Calculations on RuH(PF2)(PF3)2* on Ru(0001) with rev-vdW-DF2 yield a nearest-neighbour distance from adsorbate Ru to surface Ru of 2.65 Å, a d_min(P–Ru), adsorbate P to surface Ru of 2.31 Å, a d_min(H–Ru), adsorbate H to surface Ru of 1.78 Å, a largest Ru-P bond length inside the adsorbate of 2.29 Å, a largest F-P bond length inside the adsorbate of 1.62 Å and an intra-adsorbate Ru–H bond length of 1.84 Å.